Simulation summary

| formula | symmetry | theory | result |
|---|---|---|---|
| NbRuPt<sub>2</sub> | P4/mmm | r²SCAN | mean Bader basin volume (Nb) 11.7 Å³; mean Bader basin volume (Ru) 14.8 Å³; mean Bader basin volume (Pt) 17.0 Å³ |
| Zr3Mn2Ga6 | Pmmn | r²SCAN | mean Bader basin volume (Zr) 15.4 Å³; mean Bader basin volume (Mn) 14.1 Å³; mean Bader basin volume (Ga) 18.8 Å³ |
| LiGeF5 | C2/c | r²SCAN | mean Bader basin volume (Li) 3.2 Å³; mean Bader basin volume (Ge) 5.5 Å³; mean Bader basin volume (F) 15.4 Å³ |
| Ca2CrN3 | P-1 | r²SCAN | mean Bader basin volume (Ca) 12.4 Å³; mean Bader basin volume (Cr) 8.2 Å³; mean Bader basin volume (N) 16.2 Å³ |
| La<sub>3</sub>Au<sub>3</sub>In<sub>8</sub> | C2/m | r²SCAN | mean Bader basin volume (La) 24.2 Å³; mean Bader basin volume (Au) 27.4 Å³; mean Bader basin volume (In) 24.3 Å³ |
| PtAu<sub>2</sub>In<sub>2</sub>Bi<sub>2</sub> | C2/m | r2SCAN+rVV10 | mean Bader basin volume (Pt) 23.0 Å³; mean Bader basin volume (Au) 24.9 Å³; mean Bader basin volume (In) 20.1 Å³; mean Bader basin volume (Bi) 27.7 Å³ |
| CaLa3As4 | Pm-3m | r2SCAN+rVV10 | mean Bader basin volume (Ca) 14.6 Å³; mean Bader basin volume (La) 22.9 Å³; mean Bader basin volume (As) 36.9 Å³ |
| PdPt<sub>4</sub>Ag<sub>4</sub> | I4/mmm | r²SCAN | mean Bader basin volume (Pd) 16.0 Å³; mean Bader basin volume (Pt) 17.3 Å³; mean Bader basin volume (Ag) 14.8 Å³ |